First-principles data

MACE-MPA-0 (machine-learned potential) run on Hf2Pt3Al [R-3m] finished: elastic constant C44 = 53.21 GPa, Poisson's ratio (Hill average) = 0.309, longitudinal speed of sound in a polycrystal = 4.302 km/s, transverse speed of sound in a polycrystal = 2.261 km/s, elastic Debye temperature = 292.7 K
hybrid DFT (HSE06) run on CoAl₂ [Fm3̄m] finished: elastic constant C44 = 46.90 GPa, Poisson's ratio (Hill average) = 0.323, longitudinal speed of sound in a polycrystal = 6.777 km/s, transverse speed of sound in a polycrystal = 3.467 km/s, elastic Debye temperature = 473.5 K
HISS run on MgScAgNi [F-43m] finished: elastic constant C44 = 35.85 GPa, Poisson's ratio (Hill average) = 0.343, longitudinal speed of sound in a polycrystal = 4.751 km/s, transverse speed of sound in a polycrystal = 2.323 km/s, elastic Debye temperature = 302.0 K
GFN1-xTB (tight binding) run on Ga5In3P8 [P3m1] finished: elastic constant C44 = 27.05 GPa, Poisson's ratio (Hill average) = 0.295, Vickers hardness (empirical estimate) = 5.104 GPa, longitudinal speed of sound in a polycrystal = 5.303 km/s, transverse speed of sound in a polycrystal = 2.860 km/s, elastic Debye temperature = 331.2 K